Computed values

amorphous InGaZnO4 (cooled at 270 K/ps), In atom (bonded to 5 O; 2.57 Å from the defect) at an O vacancy (charge +2; the missing O was bonded to 2 In and 1 Zn; nearest metals Zn at 2.0 Å, In at 2.5 Å, In at 2.6 Å, Zn at 2.8 Å and Zn at 3.0 Å) by r²SCAN (remark: such values missed their lab check, which had only other elements; a learned potential made the glass; includes a lasting rearrangement of the glass) → quadrupole coupling C_Q of ¹¹⁵In -351 MHz, field-gradient asymmetry η 0.80